Computed values

| Compound | Symmetry | Functional | Remark | Result |
|---|---|---|---|---|
| K$_{2}$Ra$_{2}$BaO$_{4}$ | C2/m, No. 12 | DFT-HSE06 | - | calculated least direct gap 2.78 eV; calculated band gap with spin-orbit coupling 2.26 eV |
| Sr$_{4}$ThB$_{10}$C$_{10}$(001) | P4/m, No. 83 | DFT-r2SCAN | on the Sr4Th side of (001), next to Th | barrier to splitting gaseous CH4 in r2SCAN 0.56 eV; barrier to splitting adsorbed CH4 in r2SCAN 0.65 eV; transition-state energy for splitting CH4 in r2SCAN 0.56 eV; energy of CH4's fragments side by side in r2SCAN -1.16 eV |